Calculations on interstitial C at the asymmetric 40.5° grain boundary (5 -14 3)/(-5 -13 6) (Σ23) in bcc Mo (site ranked 17 of 82 from the most stable by a learned potential, 0.66 solute atoms per nm²) with RPBE (remark: not checked against measurements) yield an energy change on moving the solute from its most stable site in bulk Mo to this site (negative if bound) of -1.32 eV.